DFT results

According to ωB97X-D3(BJ), gaseous OsCl3⁻ (quintet, anion of: osmium trichloride) has a Hirshfeld charge on Os of 0.09 e, a partial charge per Cl atom (Hirshfeld) of -0.36 e, a Hirshfeld spin density on Os of 3.24 and a Hirshfeld spin on each Cl of 0.25.
According to ωB97X-D3(BJ), gaseous OsOCl3⁻ (singlet, anion of: trichlorooxoosmium) has a Hirshfeld charge on Os of 0.29 e, a Hirshfeld charge on O of -0.32 e and a partial charge per Cl atom (Hirshfeld) of -0.33 e.
At the ωB97X-D3(BJ) level, gaseous OsBr4⁻ (quartet, anion of: osmium tetrabromide) shows a Hirshfeld charge on Os of 0.12 e, a partial charge per Br atom (Hirshfeld) of -0.28 e, a Hirshfeld spin density on Os of 2.39 and a Hirshfeld spin on each Br of 0.15.